Within r2SCAN, Cd2Zn4S2TeSe3 (Cm) is found to have a hole mass (harmonic mean over directions) of 0.299 m_e and an energy of mixing from CdZn2STe2 and CdZn2SSe2 in the P3m1 structure of 5.504 meV/atom.
Within HSE06, the (100) surface of Cd2HgS2Se (Cmc21) (18.9 Å film) is found to have a mean distance to the nearest neighbour of 2.536 Å, a distance between the film's outermost nuclei of 17.25 Å and a shortest distance between two atoms of 2.453 Å.
monoclinic In₂Au₃CuIr₂Sc₈ (#6) was studied in HSE06, where its density of states within about 0.4 eV of the Fermi level equals 0.464 states/eV per atom and its energy of mixing from Sc4IrCu2In and Sc4IrAu2In in the R-3m structure equals 0.905 meV/atom.
Within PBEsol, cubic Pd₂ZrMg(110) surface (#225) (4.6 Å thick film) is found to have a surface energy of 1.46 J/m².
Within r2SCAN, gamma-zirconium monohydride is found to have a density of states within about 0.2 eV of the Fermi level of 0.436 states/eV per atom.
hexagonal Ta₂BP(112̄0) surface (#194) (5.0 Å thick film) was studied in HSE06, where its density of states within about 0.2 eV of the Fermi level equals 0.289 states/eV per atom.
Within MACE-MPA-0 (machine-learned potential), neutral oxygen at an interstitial site in cubic Pd₃YSe₄ (#223) (32-atom cell, chemical potentials of the pure elements) is found to have a formation energy of 1.32 eV.
monoclinic PtNi₂F₈(100) surface (#12) (9.2 Å thick film) was studied in r2SCAN+rVV10 (remark: not the ground state), where its ionization potential equals 7.36 eV.
A sheet of monoclinic NiPd₃Se₈ (#12) (layer number N = 1) was studied in r2SCAN+D3(BJ), where its formation energy equals -0.19 eV per atom.
tetragonal vanadium monoxide(100) surface (#129) (7.0 Å thick film) was studied in PBEsol, where its density of states within about 0.2 eV of the Fermi level equals 0.722 states/eV per atom.
The (010) surface of ScNb2B4 (Immm) (6.7 Å film) was studied in PBEsol, where its surface energy equals 3.97 J/m².
As substituting for Se (6-fold site) in K2PbZrSe4 (P2/m) (1 in 16) was studied in SevenNet-l3i5 (machine-learned potential), where its substitution energy equals 1.48 eV.
A sheet of W2ReS6 (Cm) (2 layers) was studied in LDA, where its density of states within about 0.2 eV of the Fermi level equals 0.539 states/eV per atom.
Within rev-vdW-DF2, substitutional silver on the platinum site (next to 3 Ca, 4 Pt, 3 Sn and 1 Y) in hexagonal Sn₂Pt₄YCa (#187) (1 out of 16) (remark: doubtful: it includes the strain energy of another functional's geometry) is found to have a substitution energy of 0.75 eV.
Within HSE06, rhombohedral HgCdSeTe (#160) is found to have a calculated gap between filled and empty levels of 0.191 eV.
Within HISS, substitutional arsenic on the phosphorus site in a sheet of AlNaP₂Se₆ (25% As doping) is found to have an electron affinity of 3.67 eV.
Within r2SCAN+rVV10, monoclinic VZrO₄ (#12) is found to have a largest spin moment on one atom of 0.782 μB.
Within r2SCAN+SOC, monoclinic TlThTe₂Br(001) surface (#11) (9.1 Å thick film) is found to have a calculated smallest direct gap of 2.037 eV.
A neutral gallium-site vacancy (site 1 of 5) in trigonal Ga₅In₃TeSe₇ (#156) (supercell of 48 atoms) was studied in r2SCAN+D3(BJ), where its mean outward shift of the defect site's first shell of neighbours equals -0.045 Å and its largest shift of a host atom equals 0.473 Å.
orthorhombic Sn₅Sc₂Ge (#38) was studied in PET-MAD-S 1.6 (machine-learned potential), where its formation energy equals -0.25 eV per atom.
The (100) surface of CoPdNi (C2/m) (21.3 Å film) was studied in HISS, where its work function equals 4.36 eV.
Within LDA, a neutral germanium-site vacancy in rhombohedral Ag₃Mg₄Ge (#166) (32-atom cell, chemical potentials of the pure elements) (remark: doubtful: it includes the strain energy of another functional's geometry) is found to have a formation energy of 0.93 eV.
The (100) surface of Ta8Pt (I4/mmm) (14.4 Å film) was studied in r2SCAN, where its density of states within about 0.2 eV of the Fermi level equals 0.871 states/eV per atom.
orthorhombic CoNbGe(001) surface (#62) (10.6 Å thick film) was studied in r2SCAN, where its density of states within about 0.2 eV of the Fermi level equals 0.844 states/eV per atom.